Simulation summary

* Sc₆In₂O in No. 225: r2SCAN permittivity at 633 nm (ε1) 1.8, permittivity at 633 nm (ε2) 18
* La₆Au₅Sn in No. 65: r2SCAN permittivity at 633 nm (ε1) -7.4, permittivity at 633 nm (ε2) 15
* TbNiIn₂ in No. 63: r2SCAN permittivity at 633 nm (ε1) -0.29, permittivity at 633 nm (ε2) 19
* PrB2C2 in P4/mbm: r2SCAN permittivity at 633 nm (ε1) 1.1, permittivity at 633 nm (ε2) 5.7